Computed values

a shorted capacitor of wurtzite ZnO (0001) between N-ended TaN(111) electrodes, 8 cation planes thick, rock-salt TaN strained to fit the film, abrupt single-domain model / PBEsol with a finer k-mesh on r²SCAN+rVV10 geometries (remark: the same calculation in r2SCAN+rVV10 missed its lab check; an electrode reconstructed; sensitive to the k-mesh; carriers spilled into the film in r2SCAN+rVV10, so barriers and fields reflect a pinned band edge, not the interface; includes any change in the interface's bonding) / electron barrier with polarization pointing away from the electrode minus that with it pointing toward the electrode -0.59 eV